DFT results

GGA-PBEsol predicts that the band of the antisymmetric Ge-H stretch of GeH3 bonded to Ge (4 modes per cell) at the reacting site after the step Ge2H6(g) → GeH3* + GeH3* (at the two atoms of one dimer (bare Ge and bare Ge)) on H/Si(001)-(2×1) (fully covered apart from the reacting sites) (supercell cross-section 2.4 nm²) (remark: not checked against measurements; the product may have lower forms) has an out-of-plane IR intensity per cell of 17 km/mol.

r2SCAN+rVV10 predicts that the band of the antisymmetric deformation of CH3 bonded to N (the higher in wavenumber of 2 such; 3 modes per cell) at the reacting site after the step O-Hf(C5H5)(NMe2)2* → O-HfH(C5H5)(NMe2)* + MeN=CH2 (earlier: HfCp(NMe2)3 binds at O-H and loses NMe2 as HNMe2) on α-cristobalite SiO2(101) with 4.9 single silanols per nm² (1.6 nm² cell) (remark: not checked against measurements; the product may have lower forms) has an out-of-plane IR intensity per cell of 8.5 km/mol.

rev-vdW-DF2 gives the band of the antisymmetric N-H stretch of hydrogen-bonded NH2 bonded to Si (one mode per cell) at the reacting site after the step N-H* + Hf(MeCp)2Me(OMe) → N-Hf(MeCp)2(OMe)* + CH4 on β-phase Si3N4 (0001) surface with areal densities of 6.0 NH2/nm² and 6.0 NH/nm² (supercell cross-section 1.5 nm²) (remark: not checked against measurements; the product may have lower forms) an out-of-plane IR intensity per cell of 2.1 km/mol.